cubic KNiCrF6 (space group F-43m, #216) was studied in r²SCAN, where its maximum local magnetic moment equals 2.44 μB, its magnetisation μ_0M equals 0.49 T and its magnetic energy difference ΔE = E_other − E_FM (lowest-energy other order) equals 15 meV per magnetic atom.

orthorhombic EuRhIr (space group Imma, #74) was studied in r²SCAN, where its maximum local magnetic moment equals 6.69 μB, its magnetisation μ_0M equals 1.32 T, its abs(P(E_F)) equals 74 % and its magnetic energy difference ΔE = E_other − E_FM (lowest-energy other order) equals 58 meV per magnetic atom.

Within r²SCAN, tetragonal YScGe (space group I4/mmm, #139) is found to have a maximum local magnetic moment of 0.25 μB, a magnetisation μ_0M of 0.14 T, an abs(P(E_F)) of 53 % and a magnetic energy difference ΔE = E_other − E_FM (lowest-energy other order) of 26 meV per magnetic atom.

Within GGA-PBE, monoclinic TlCrS2 (space group Cm, #8) is found to have a maximum local magnetic moment of 2.58 μB, a magnetisation μ_0M of 0.00 T and a magnetic energy difference ΔE = E_other − E_FM (lowest-energy other order) of -8 meV per magnetic atom. In the lab, TlCrS2 (phase not stated) shows a saturation moment per atom of 0.497 μB (powder, 3 K).